DFT results

| compound | case | method | (-1/0) level relative to the valence band maximum [eV] | (-1/0) level's depth below the conduction band minimum [eV] |
|---|---|---|---|---|
| diamond-cubic Ge | Y_Ge | DD-RSH-CAM | 0.01 | 0.68 |